Relaxed structures from a DFT study of Ag on Nb's site at the coherent twin boundary on (112) in Nb (Im-3m)

They can include metastable forms and reference structures, such as a clean host or a free molecule. Learned potentials proposed many of the starting structures, and made any amorphous part.

A guest at one site (AgNb155), relaxed in r2SCAN with the slip held:
156
Lattice="0 -9.3442 0 8.5832 4.6721 0 0 0 35.1298" pbc="T T T"
Nb 0.497 -7.008 0.658
Nb 3.355 -7.008 0.663
Nb 0.502 -2.336 0.659
Nb 3.36 -2.336 0.658
Nb 6.216 -2.336 0.664
Nb 6.221 2.336 0.659
Nb 2.409 -4.674 2.004
Nb 5.273 -4.679 2.007
Nb 8.136 -4.674 2.002
Nb 2.409 0.002 2.004
Nb 5.273 0.007 2.007
Nb 8.136 0.002 2.002
Nb 7.166 -2.336 3.342
Nb 4.321 2.336 3.343
Nb 1.444 -7.008 3.368
Nb 1.462 -2.336 3.357
Nb 4.328 -2.336 3.351
Nb 7.176 2.336 3.359
Nb 0.493 -4.675 4.714
Nb 3.354 -4.682 4.717
Nb 6.22 -4.676 4.718
Nb 0.493 0.003 4.714
Nb 3.354 0.009 4.717
Nb 6.22 0.004 4.718
Nb 2.411 -2.336 6.017
Nb 8.091 -2.336 6.03
Nb 2.403 -7.008 6.073
Nb 5.253 -2.336 6.051
Nb 5.223 2.336 6.051
Nb 8.117 2.336 6.052
Nb 1.453 -4.642 7.344
Nb 1.453 -0.03 7.344
Nb 4.299 -4.68 7.392
Nb 7.167 -4.681 7.376
Nb 4.299 0.008 7.392
Nb 7.167 0.009 7.376
Ag 0.593 -7.008 8.717
Nb 3.41 -2.336 8.744
Nb 6.259 -2.336 8.741
Nb 3.525 -7.008 8.796
Nb 0.616 -2.336 8.766
Nb 6.379 2.336 8.768
Nb 2.034 -4.705 10.101
Nb 4.894 -4.667 10.126
Nb 7.739 -4.641 10.126
Nb 2.034 0.033 10.101
Nb 4.894 -0.005 10.126
Nb 7.739 -0.031 10.126
Nb 0.002 -7.008 11.519
Nb 2.894 -7.008 11.539
Nb 0.005 -2.336 11.495
Nb 2.856 -2.336 11.502
Nb 5.728 -2.336 11.497
Nb 5.735 2.336 11.507
Nb 0.941 -4.685 12.809
Nb 3.811 -4.668 12.823
Nb 6.679 -4.663 12.829
Nb 0.941 0.013 12.809
Nb 3.811 -0.004 12.823
Nb 6.679 -0.009 12.829
Nb 1.926 -7.008 14.168
Nb 1.92 -2.336 14.16
Nb 4.781 -2.336 14.176
Nb 7.642 -2.336 14.204
Nb 4.807 2.336 14.179
Nb 7.654 2.336 14.167
Nb 0.026 -4.674 15.523
Nb 2.885 -4.673 15.516
Nb 5.748 -4.673 15.527
Nb 0.026 0.002 15.523
Nb 2.885 0.001 15.516
Nb 5.748 0.001 15.527
Nb 0.988 -7.008 16.877
Nb 3.847 -7.008 16.871
Nb 0.981 -2.336 16.87
Nb 3.837 -2.336 16.87
Nb 6.699 -2.336 16.877
Nb 6.703 2.336 16.874
Nb 1.931 -4.672 18.22
Nb 4.789 -4.673 18.226
Nb 7.652 -4.674 18.225
Nb 1.931 0 18.22
Nb 4.789 0.001 18.226
Nb 7.652 0.002 18.225
Nb 0.018 -7.008 19.569
Nb 2.877 -7.008 19.563
Nb 0.014 -2.336 19.567
Nb 2.878 -2.336 19.563
Nb 5.739 -2.336 19.568
Nb 5.737 2.336 19.571
Nb 0.972 -4.671 20.921
Nb 3.833 -4.672 20.92
Nb 6.695 -4.673 20.921
Nb 0.972 -0.001 20.921
Nb 3.833 0 20.92
Nb 6.695 0.001 20.921
Nb 1.93 -7.008 22.275
Nb 1.929 -2.336 22.275
Nb 4.79 -2.336 22.274
Nb 7.652 -2.336 22.274
Nb 4.789 2.336 22.276
Nb 7.65 2.336 22.277
Nb 0.043 -4.673 23.618
Nb 2.904 -4.671 23.618
Nb 5.765 -4.671 23.618
Nb 0.043 0.001 23.618
Nb 2.904 -0.001 23.618
Nb 5.765 -0.001 23.618
Nb 0.987 -7.008 24.941
Nb 3.848 -7.008 24.942
Nb 0.987 -2.336 24.941
Nb 3.848 -2.336 24.941
Nb 6.709 -2.336 24.943
Nb 6.709 2.336 24.943
Nb 1.829 -4.672 26.323
Nb 4.69 -4.672 26.323
Nb 7.551 -4.672 26.323
Nb 1.829 0 26.323
Nb 4.69 0 26.323
Nb 7.551 0 26.323
Nb 0.396 -7.008 27.686
Nb 3.258 -7.008 27.686
Nb 0.398 -2.336 27.686
Nb 3.26 -2.336 27.688
Nb 6.12 -2.336 27.687
Nb 6.118 2.336 27.686
Nb 2.414 -4.671 29.067
Nb 5.275 -4.671 29.067
Nb 8.136 -4.672 29.068
Nb 2.414 -0.001 29.067
Nb 5.275 -0.001 29.067
Nb 8.136 0 29.068
Nb 1.47 -7.008 30.388
Nb 1.47 -2.336 30.391
Nb 4.331 -2.336 30.392
Nb 7.193 -2.336 30.392
Nb 4.332 2.336 30.39
Nb 7.192 2.336 30.39
Nb 0.495 -4.672 31.736
Nb 3.356 -4.672 31.736
Nb 6.217 -4.673 31.734
Nb 0.495 0 31.736
Nb 3.356 0 31.736
Nb 6.217 0.001 31.734
Nb 2.399 -7.008 33.087
Nb 2.403 -2.336 33.09
Nb 5.261 -2.336 33.088
Nb 8.12 -2.336 33.087
Nb 5.261 2.336 33.086
Nb 8.122 2.336 33.089
Nb 1.446 -4.673 34.443
Nb 4.306 -4.675 34.44
Nb 7.168 -4.674 34.44
Nb 1.446 0.001 34.443
Nb 4.306 0.002 34.44
Nb 7.168 0.002 34.44

A guest at one site (AgNb155), relaxed in r2SCAN with the slip held:
156
Lattice="0 -9.3442 0 8.5832 4.6721 0 0 0 35.1298" pbc="T T T"
Nb 3.355 -7.008 0.65
Nb 3.355 -2.336 0.65
Nb 0.498 -7 0.651
Nb 0.498 -2.344 0.651
Nb 6.214 -2.326 0.663
Nb 6.214 2.326 0.663
Nb 2.415 -4.672 1.994
Nb 5.273 -4.672 1.995
Nb 8.123 -4.672 1.976
Nb 2.417 0 2.008
Nb 5.287 0 1.997
Nb 8.13 0 2.011
Nb 1.453 -7.003 3.353
Nb 1.453 -2.341 3.353
Nb 4.315 -2.337 3.364
Nb 7.185 -2.337 3.375
Nb 4.315 2.337 3.364
Nb 7.185 2.337 3.375
Nb 0.486 0 4.609
Nb 0.503 -4.672 4.721
Nb 3.39 -4.672 4.686
Nb 6.242 -4.672 4.718
Nb 3.36 0 4.712
Nb 6.191 0 4.716
Nb 2.414 -6.956 6.016
Nb 2.414 -2.389 6.016
Nb 5.267 -2.348 6.066
Nb 8.129 -2.348 6.053
Nb 5.267 2.348 6.066
Nb 8.129 2.348 6.053
Ag 1.476 0 7.3
Nb 1.441 -4.672 7.375
Nb 4.285 -4.672 7.377
Nb 7.161 -4.672 7.413
Nb 4.352 0 7.375
Nb 7.195 0 7.377
Nb 0.594 -7.001 8.774
Nb 3.446 -7.008 8.759
Nb 0.594 -2.343 8.774
Nb 3.446 -2.337 8.759
Nb 6.315 -2.343 8.76
Nb 6.315 2.343 8.76
Nb 2.008 -4.672 10.119
Nb 4.867 -4.672 10.14
Nb 1.966 0 10.149
Nb 4.875 0 10.09
Nb 7.746 0 10.128
Nb 7.671 -4.672 10.195
Nb 2.841 -7.036 11.493
Nb 2.841 -2.308 11.493
Nb 5.703 -2.331 11.511
Nb 8.574 -2.338 11.499
Nb 5.703 2.331 11.511
Nb 8.574 2.338 11.499
Nb 0.941 -4.672 12.828
Nb 3.795 -4.672 12.828
Nb 6.647 -4.672 12.849
Nb 0.946 0 12.83
Nb 3.816 0 12.822
Nb 6.669 0 12.832
Nb 1.932 -7.013 14.17
Nb 1.932 -2.332 14.17
Nb 4.781 -2.331 14.171
Nb 7.647 -2.331 14.175
Nb 4.781 2.331 14.171
Nb 7.647 2.331 14.175
Nb 0.025 -4.672 15.526
Nb 2.886 -4.672 15.518
Nb 5.748 -4.672 15.517
Nb 0.028 0 15.523
Nb 2.888 0 15.528
Nb 5.746 0 15.524
Nb 0.985 -7.008 16.876
Nb 3.845 -7.009 16.878
Nb 0.985 -2.336 16.876
Nb 3.845 -2.336 16.878
Nb 6.707 -2.337 16.88
Nb 6.707 2.337 16.88
Nb 1.936 -4.672 18.219
Nb 4.799 -4.672 18.221
Nb 7.658 -4.672 18.226
Nb 1.935 0 18.224
Nb 4.798 0 18.226
Nb 7.659 0 18.223
Nb 0.026 -7.007 19.569
Nb 2.886 -7.007 19.566
Nb 0.026 -2.337 19.569
Nb 2.886 -2.338 19.566
Nb 5.748 -2.336 19.567
Nb 5.748 2.336 19.567
Nb 0.983 -4.672 20.922
Nb 3.843 -4.672 20.921
Nb 6.704 -4.672 20.92
Nb 0.983 0 20.923
Nb 3.845 0 20.922
Nb 6.706 0 20.922
Nb 1.94 -7.008 22.274
Nb 1.94 -2.336 22.274
Nb 4.801 -2.336 22.275
Nb 7.662 -2.336 22.276
Nb 4.801 2.336 22.275
Nb 7.662 2.336 22.276
Nb 0.053 -4.672 23.619
Nb 2.913 -4.672 23.617
Nb 5.775 -4.672 23.618
Nb 0.054 0 23.618
Nb 2.914 0 23.616
Nb 5.775 0 23.619
Nb 0.996 -7.007 24.943
Nb 3.858 -7.009 24.942
Nb 0.996 -2.337 24.943
Nb 3.858 -2.336 24.942
Nb 6.719 -2.337 24.943
Nb 6.719 2.337 24.943
Nb 1.835 -4.672 26.322
Nb 4.697 -4.672 26.321
Nb 7.558 -4.672 26.322
Nb 1.834 0 26.323
Nb 4.697 0 26.323
Nb 7.558 0 26.322
Nb 0.394 -7.009 27.686
Nb 3.254 -7.008 27.683
Nb 0.394 -2.335 27.686
Nb 3.254 -2.336 27.683
Nb 6.115 -2.337 27.684
Nb 6.115 2.337 27.684
Nb 2.411 -4.672 29.067
Nb 5.271 -4.672 29.07
Nb 8.132 -4.672 29.071
Nb 2.412 0 29.064
Nb 5.273 0 29.068
Nb 8.134 0 29.066
Nb 1.465 -7.008 30.39
Nb 1.465 -2.337 30.39
Nb 4.327 -2.336 30.39
Nb 7.186 -2.337 30.392
Nb 4.327 2.336 30.39
Nb 7.186 2.337 30.392
Nb 0.487 -4.672 31.734
Nb 3.353 -4.672 31.733
Nb 6.214 -4.672 31.737
Nb 0.488 0 31.732
Nb 3.351 0 31.728
Nb 6.21 0 31.731
Nb 2.395 -7.009 33.082
Nb 2.395 -2.336 33.082
Nb 5.255 -2.334 33.084
Nb 8.117 -2.335 33.088
Nb 5.255 2.334 33.084
Nb 8.117 2.335 33.088
Nb 1.443 -4.672 34.436
Nb 4.305 -4.672 34.44
Nb 1.446 0 34.438
Nb 4.299 0 34.448
Nb 7.159 0 34.441
Nb 7.164 -4.672 34.458

A guest at one site (AgNb155), relaxed in r2SCAN with the slip held:
156
Lattice="0 -9.3442 0 8.5832 4.6721 0 0 0 35.1298" pbc="T T T"
Nb 0.493 -7.008 0.637
Nb 6.236 2.336 0.643
Nb 3.364 -7.008 0.664
Nb 0.501 -2.336 0.661
Nb 3.362 -2.336 0.657
Nb 6.223 -2.336 0.656
Nb 2.407 -4.671 2.006
Nb 5.267 -4.674 2.012
Nb 8.143 -4.668 2.015
Nb 2.407 -0.001 2.006
Nb 5.267 0.002 2.012
Nb 8.143 -0.004 2.015
Nb 1.446 -7.008 3.307
Nb 4.331 -2.336 3.328
Nb 7.144 2.336 3.344
Nb 1.448 -2.336 3.37
Nb 7.184 -2.336 3.367
Nb 4.308 2.336 3.359
Nb 0.5 -4.685 4.712
Nb 6.226 -4.673 4.717
Nb 3.373 -4.638 4.683
Nb 0.5 0.013 4.712
Nb 3.373 -0.034 4.683
Nb 6.226 0.001 4.717
Nb 5.213 -2.336 6.048
Nb 5.286 2.336 6.045
Nb 8.134 2.336 6.042
Ag 2.389 -7.008 6.063
Nb 2.386 -2.336 6.053
Nb 8.058 -2.336 6.061
Nb 4.274 -4.7 7.375
Nb 7.146 -4.672 7.371
Nb 1.416 -4.62 7.388
Nb 1.416 -0.052 7.388
Nb 4.274 0.028 7.375
Nb 7.146 0 7.371
Nb 0.596 -7.008 8.737
Nb 3.455 -2.336 8.749
Nb 3.484 -7.008 8.804
Nb 0.563 -2.336 8.788
Nb 6.352 -2.336 8.762
Nb 6.294 2.336 8.751
Nb 2.031 -4.678 10.118
Nb 4.889 -4.663 10.107
Nb 7.759 -4.671 10.116
Nb 2.031 0.006 10.118
Nb 4.889 -0.009 10.107
Nb 7.759 -0.001 10.116
Nb 0.018 -7.008 11.495
Nb 2.879 -7.008 11.511
Nb 0.007 -2.336 11.52
Nb 2.866 -2.336 11.494
Nb 5.737 -2.336 11.493
Nb 5.731 2.336 11.504
Nb 0.957 -4.675 12.828
Nb 3.822 -4.672 12.824
Nb 6.68 -4.664 12.822
Nb 0.957 0.003 12.828
Nb 3.822 0 12.824
Nb 6.68 -0.008 12.822
Nb 1.937 -7.008 14.165
Nb 1.933 -2.336 14.168
Nb 4.794 -2.336 14.162
Nb 7.653 -2.336 14.167
Nb 4.798 2.336 14.17
Nb 7.652 2.336 14.166
Nb 0.026 -4.675 15.523
Nb 2.887 -4.671 15.523
Nb 5.748 -4.67 15.521
Nb 0.026 0.003 15.523
Nb 2.887 -0.001 15.523
Nb 5.748 -0.003 15.521
Nb 0.981 -7.008 16.876
Nb 3.842 -7.008 16.875
Nb 0.981 -2.336 16.877
Nb 3.841 -2.336 16.875
Nb 6.702 -2.336 16.878
Nb 6.703 2.336 16.875
Nb 1.927 -4.672 18.222
Nb 4.788 -4.672 18.221
Nb 7.65 -4.672 18.221
Nb 1.927 -0.001 18.222
Nb 4.788 0 18.221
Nb 7.65 0 18.221
Nb 0.013 -7.008 19.567
Nb 2.874 -7.008 19.567
Nb 0.013 -2.336 19.567
Nb 2.874 -2.336 19.569
Nb 5.735 -2.336 19.567
Nb 5.734 2.336 19.566
Nb 0.969 -4.672 20.922
Nb 3.83 -4.672 20.922
Nb 6.69 -4.672 20.921
Nb 0.969 0 20.922
Nb 3.83 0 20.922
Nb 6.69 0 20.921
Nb 1.925 -7.008 22.274
Nb 1.925 -2.336 22.276
Nb 4.788 -2.336 22.275
Nb 7.648 -2.336 22.275
Nb 4.786 2.336 22.275
Nb 7.648 2.336 22.276
Nb 0.039 -4.672 23.619
Nb 2.9 -4.672 23.619
Nb 5.761 -4.672 23.619
Nb 0.039 0 23.619
Nb 2.9 0 23.619
Nb 5.761 0 23.619
Nb 0.982 -7.008 24.942
Nb 3.843 -7.008 24.942
Nb 0.984 -2.336 24.943
Nb 3.846 -2.336 24.943
Nb 6.705 -2.336 24.942
Nb 6.705 2.336 24.943
Nb 1.828 -4.673 26.323
Nb 4.689 -4.671 26.324
Nb 7.55 -4.672 26.324
Nb 1.828 0.001 26.323
Nb 4.689 -0.001 26.324
Nb 7.55 0 26.324
Nb 0.399 -7.008 27.691
Nb 3.26 -7.008 27.683
Nb 0.401 -2.336 27.685
Nb 3.26 -2.336 27.687
Nb 6.122 -2.336 27.688
Nb 6.122 2.336 27.686
Nb 2.42 -4.672 29.068
Nb 5.281 -4.671 29.069
Nb 8.141 -4.673 29.069
Nb 2.42 0 29.068
Nb 5.281 -0.001 29.069
Nb 8.141 0.001 29.069
Nb 1.475 -7.008 30.391
Nb 1.474 -2.336 30.392
Nb 4.337 -2.336 30.393
Nb 7.199 -2.336 30.394
Nb 4.337 2.336 30.389
Nb 7.196 2.336 30.391
Nb 0.502 -4.671 31.734
Nb 3.364 -4.672 31.735
Nb 6.223 -4.674 31.735
Nb 0.502 -0.001 31.734
Nb 3.364 0 31.735
Nb 6.223 0.002 31.735
Nb 2.409 -7.008 33.091
Nb 2.409 -2.336 33.088
Nb 5.268 -2.336 33.088
Nb 8.126 -2.336 33.102
Nb 5.269 2.336 33.096
Nb 8.129 2.336 33.087
Nb 1.452 -4.67 34.442
Nb 4.309 -4.672 34.442
Nb 7.172 -4.678 34.449
Nb 1.452 -0.002 34.442
Nb 4.309 0 34.442
Nb 7.172 0.006 34.449

A guest at one site (AgNb155), relaxed in r2SCAN with the slip held:
156
Lattice="0 -9.3442 0 8.5832 4.6721 0 0 0 35.1298" pbc="T T T"
Nb 3.377 -6.969 0.631
Nb 3.377 -2.375 0.631
Nb 0.502 -7.018 0.659
Nb 0.502 -2.326 0.659
Nb 6.23 -2.338 0.667
Nb 6.23 2.338 0.667
Nb 2.411 -4.672 2.003
Nb 5.241 -4.672 2.008
Nb 8.081 -4.672 2.006
Ag 2.409 0 2.005
Nb 5.326 0 1.997
Nb 8.164 0 2.001
Nb 7.168 -2.336 3.349
Nb 7.168 2.336 3.349
Nb 1.436 -6.972 3.378
Nb 1.436 -2.372 3.378
Nb 4.306 -2.321 3.352
Nb 4.306 2.321 3.352
Nb 0.482 -4.672 4.729
Nb 3.362 -4.672 4.697
Nb 6.246 -4.672 4.722
Nb 0.502 0 4.702
Nb 6.215 0 4.703
Nb 3.371 0 4.753
Nb 2.39 -7.009 6.045
Nb 2.39 -2.336 6.045
Nb 5.241 -2.335 6.038
Nb 8.115 -2.336 6.045
Nb 5.241 2.335 6.038
Nb 8.115 2.336 6.045
Nb 1.44 -4.672 7.377
Nb 4.302 -4.672 7.369
Nb 7.151 -4.672 7.387
Nb 1.438 0 7.362
Nb 4.303 0 7.391
Nb 7.162 0 7.38
Nb 0.598 -7.009 8.758
Nb 3.456 -7.007 8.757
Nb 0.598 -2.335 8.758
Nb 3.456 -2.338 8.757
Nb 6.32 -2.34 8.75
Nb 6.32 2.34 8.75
Nb 2.026 -4.672 10.123
Nb 4.889 -4.672 10.116
Nb 7.751 -4.672 10.118
Nb 2.028 0 10.117
Nb 4.893 0 10.116
Nb 7.752 0 10.117
Nb 0.009 -7.009 11.5
Nb 2.87 -7.009 11.501
Nb 0.009 -2.335 11.5
Nb 2.87 -2.335 11.501
Nb 5.731 -2.338 11.501
Nb 5.731 2.338 11.501
Nb 0.953 -4.672 12.825
Nb 3.816 -4.672 12.825
Nb 6.675 -4.672 12.826
Nb 0.955 0 12.823
Nb 3.817 0 12.825
Nb 6.676 0 12.823
Nb 1.929 -7.008 14.167
Nb 1.929 -2.336 14.167
Nb 4.789 -2.336 14.168
Nb 7.65 -2.337 14.168
Nb 4.789 2.336 14.168
Nb 7.65 2.337 14.168
Nb 0.024 -4.672 15.521
Nb 2.885 -4.672 15.522
Nb 5.747 -4.672 15.522
Nb 0.026 0 15.522
Nb 2.886 0 15.522
Nb 5.746 0 15.521
Nb 0.981 -7.008 16.876
Nb 3.842 -7.008 16.876
Nb 0.981 -2.336 16.876
Nb 3.842 -2.336 16.876
Nb 6.703 -2.336 16.876
Nb 6.703 2.336 16.876
Nb 1.928 -4.672 18.221
Nb 4.79 -4.672 18.221
Nb 7.651 -4.672 18.222
Nb 1.928 0 18.222
Nb 4.789 0 18.222
Nb 7.65 0 18.221
Nb 0.015 -7.008 19.568
Nb 2.876 -7.008 19.567
Nb 0.015 -2.336 19.568
Nb 2.876 -2.336 19.567
Nb 5.737 -2.336 19.568
Nb 5.737 2.336 19.568
Nb 0.972 -4.672 20.921
Nb 3.832 -4.672 20.921
Nb 6.693 -4.672 20.921
Nb 0.97 0 20.922
Nb 3.832 0 20.921
Nb 6.694 0 20.921
Nb 1.928 -7.008 22.275
Nb 1.928 -2.336 22.275
Nb 4.789 -2.337 22.275
Nb 7.65 -2.336 22.275
Nb 4.789 2.337 22.275
Nb 7.65 2.336 22.275
Nb 0.042 -4.672 23.619
Nb 2.903 -4.672 23.619
Nb 5.764 -4.672 23.619
Nb 0.041 0 23.621
Nb 2.903 0 23.618
Nb 5.764 0 23.618
Nb 0.986 -7.008 24.942
Nb 3.847 -7.009 24.943
Nb 0.986 -2.336 24.942
Nb 3.847 -2.336 24.943
Nb 6.709 -2.337 24.943
Nb 6.709 2.337 24.943
Nb 1.829 -4.672 26.325
Nb 4.691 -4.672 26.325
Nb 7.554 -4.672 26.327
Nb 1.83 0 26.32
Nb 4.692 0 26.323
Nb 7.551 0 26.321
Nb 0.398 -7.006 27.686
Nb 3.259 -7.01 27.688
Nb 0.398 -2.338 27.686
Nb 3.259 -2.335 27.688
Nb 6.119 -2.334 27.686
Nb 6.119 2.334 27.686
Nb 2.419 -4.672 29.07
Nb 5.279 -4.672 29.068
Nb 8.137 -4.672 29.08
Nb 2.418 0 29.07
Nb 5.279 0 29.077
Nb 8.142 0 29.069
Nb 1.475 -7.006 30.392
Nb 1.475 -2.338 30.392
Nb 4.334 -2.335 30.394
Nb 7.195 -2.332 30.396
Nb 4.334 2.335 30.394
Nb 7.195 2.332 30.396
Nb 0.499 -4.672 31.739
Nb 3.36 -4.672 31.735
Nb 6.22 -4.672 31.734
Nb 0.489 0 31.719
Nb 3.361 0 31.746
Nb 6.23 0 31.723
Nb 2.396 -7.009 33.094
Nb 2.396 -2.335 33.094
Nb 5.258 -2.333 33.101
Nb 8.13 -2.339 33.1
Nb 5.258 2.333 33.101
Nb 8.13 2.339 33.1
Nb 4.324 -4.672 34.42
Nb 7.175 -4.672 34.447
Nb 1.436 0 34.398
Nb 7.137 0 34.43
Nb 1.444 -4.672 34.453
Nb 4.306 0 34.452

A guest at one site (AgNb155), relaxed in r2SCAN with the slip held:
156
Lattice="0 -9.3442 0 8.5832 4.6721 0 0 0 35.1298" pbc="T T T"
Ag 0.498 -7.008 0.657
Nb 3.412 -7.008 0.656
Nb 0.498 -2.336 0.657
Nb 3.328 -2.336 0.661
Nb 6.167 -2.336 0.658
Nb 6.251 2.336 0.653
Nb 2.404 -4.682 1.996
Nb 5.262 -4.674 1.994
Nb 8.115 -4.711 2.027
Nb 2.404 0.01 1.996
Nb 5.262 0.002 1.994
Nb 8.115 0.039 2.027
Nb 1.459 -2.336 3.346
Nb 7.18 -2.336 3.342
Nb 4.308 2.336 3.35
Nb 1.461 -7.008 3.398
Nb 4.345 -2.336 3.37
Nb 7.162 2.336 3.378
Nb 0.504 -4.672 4.703
Nb 3.353 -4.675 4.695
Nb 6.227 -4.671 4.698
Nb 0.504 0 4.703
Nb 3.353 0.003 4.695
Nb 6.227 -0.001 4.698
Nb 8.104 -2.336 6.041
Nb 2.393 -7.008 6.066
Nb 2.386 -2.336 6.05
Nb 5.235 -2.336 6.061
Nb 5.246 2.336 6.051
Nb 8.108 2.336 6.054
Nb 1.441 -4.67 7.377
Nb 4.304 -4.667 7.371
Nb 7.165 -4.673 7.375
Nb 1.441 -0.002 7.377
Nb 4.304 -0.005 7.371
Nb 7.165 0.001 7.375
Nb 3.458 -7.008 8.746
Nb 6.318 -2.336 8.746
Nb 0.596 -7.008 8.754
Nb 0.594 -2.336 8.757
Nb 3.456 -2.336 8.756
Nb 6.317 2.336 8.757
Nb 2.028 -4.672 10.122
Nb 4.89 -4.67 10.118
Nb 7.751 -4.67 10.119
Nb 2.028 0 10.122
Nb 4.89 -0.002 10.118
Nb 7.751 -0.002 10.119
Nb 0.012 -7.008 11.5
Nb 2.872 -7.008 11.499
Nb 0.008 -2.336 11.502
Nb 2.871 -2.336 11.502
Nb 5.732 -2.336 11.5
Nb 5.731 2.336 11.501
Nb 0.953 -4.672 12.824
Nb 3.814 -4.672 12.825
Nb 6.675 -4.672 12.824
Nb 0.953 0 12.824
Nb 3.814 0 12.825
Nb 6.675 -0.001 12.824
Nb 1.928 -7.008 14.168
Nb 1.928 -2.336 14.169
Nb 4.789 -2.336 14.168
Nb 7.65 -2.336 14.168
Nb 4.789 2.336 14.169
Nb 7.65 2.336 14.168
Nb 0.024 -4.672 15.522
Nb 2.885 -4.672 15.522
Nb 5.746 -4.672 15.521
Nb 0.024 0 15.522
Nb 2.885 0 15.522
Nb 5.746 0 15.521
Nb 0.981 -7.008 16.876
Nb 3.842 -7.008 16.877
Nb 0.981 -2.336 16.875
Nb 3.842 -2.336 16.876
Nb 6.703 -2.336 16.877
Nb 6.703 2.336 16.876
Nb 1.928 -4.672 18.222
Nb 4.79 -4.672 18.222
Nb 7.651 -4.672 18.222
Nb 1.928 0 18.222
Nb 4.79 0 18.222
Nb 7.651 0 18.222
Nb 0.015 -7.008 19.567
Nb 2.876 -7.008 19.567
Nb 0.015 -2.336 19.568
Nb 2.876 -2.336 19.568
Nb 5.737 -2.336 19.567
Nb 5.737 2.336 19.567
Nb 0.972 -4.672 20.922
Nb 3.833 -4.672 20.923
Nb 6.694 -4.672 20.922
Nb 0.972 0 20.922
Nb 3.833 0 20.923
Nb 6.694 0 20.922
Nb 1.929 -7.008 22.276
Nb 1.929 -2.336 22.276
Nb 4.79 -2.336 22.275
Nb 7.651 -2.336 22.276
Nb 4.79 2.336 22.275
Nb 7.651 2.336 22.275
Nb 0.043 -4.672 23.619
Nb 2.904 -4.673 23.62
Nb 5.765 -4.672 23.619
Nb 0.043 0 23.619
Nb 2.904 0.001 23.62
Nb 5.765 0 23.619
Nb 0.984 -7.008 24.944
Nb 3.847 -7.008 24.944
Nb 0.988 -2.336 24.942
Nb 3.848 -2.336 24.943
Nb 6.707 -2.336 24.945
Nb 6.708 2.336 24.942
Nb 1.828 -4.674 26.325
Nb 4.689 -4.674 26.325
Nb 7.551 -4.672 26.322
Nb 1.828 0.002 26.325
Nb 4.689 0.002 26.325
Nb 7.551 0 26.322
Nb 0.4 -7.008 27.69
Nb 3.261 -7.008 27.698
Nb 0.402 -2.336 27.687
Nb 3.262 -2.336 27.687
Nb 6.122 -2.336 27.698
Nb 6.123 2.336 27.687
Nb 2.414 -4.671 29.069
Nb 5.275 -4.677 29.073
Nb 8.138 -4.674 29.066
Nb 2.414 -0.001 29.069
Nb 5.275 0.005 29.073
Nb 8.138 0.002 29.066
Nb 1.475 -7.008 30.403
Nb 1.471 -2.336 30.39
Nb 4.333 -2.336 30.392
Nb 7.187 -2.336 30.378
Nb 4.344 2.336 30.382
Nb 7.193 2.336 30.394
Nb 0.492 -4.672 31.74
Nb 3.352 -4.673 31.746
Nb 6.226 -4.67 31.748
Nb 0.492 0 31.74
Nb 3.352 0.001 31.746
Nb 6.226 -0.003 31.748
Nb 8.118 -2.336 33.045
Nb 2.399 -7.008 33.101
Nb 2.417 -2.336 33.066
Nb 5.271 -2.336 33.094
Nb 5.234 2.336 33.074
Nb 8.12 2.336 33.098
Nb 4.317 -4.67 34.45
Nb 7.175 -4.662 34.448
Nb 1.465 -4.633 34.417
Nb 1.465 -0.039 34.417
Nb 4.317 -0.002 34.45
Nb 7.175 -0.01 34.448
